Calculated properties

1. zincite (ZnO), In-N pair (InZn–NO), charge +1, spin 1/2, about C1 symmetry, nucleus: Zn with 3 O at 1.93 to 1.96 Å and 1 N at 2.12 Å, 2.12 Å from the atom with the most spin: HSE (remark: the isotropic part lacks core polarization) isotropic hyperfine coupling constant of ⁶⁷Zn -27.8 MHz, axial component (A∥ − A_iso)/2 of the ⁶⁷Zn hyperfine tensor 10.2 MHz